DFT results

r²SCAN gives the ytterbium titanium nitride YbTiN2 [R-3m, No. 166] (remark: metallic, and in good metals electrons carry most of the heat) a Debye mean of the sound speeds of 4.63 km/s, a highest sound speed in any direction of 6.99 km/s, a lowest sound speed in any direction of 4.10 km/s, an acoustic impedance of a polycrystal of 63.1 MRayl and a least lattice thermal conductivity at 300 K by Cahill's model of 1.35 W/(m K).
r²SCAN gives LiSi6As3 [Cc, No. 9] a Debye mean of the sound speeds of 4.14 km/s, a highest sound speed in any direction of 6.91 km/s, a lowest sound speed in any direction of 3.14 km/s, an acoustic impedance of a polycrystal of 20.6 MRayl and a least lattice thermal conductivity at 300 K by Cahill's model of 0.90 W/(m K).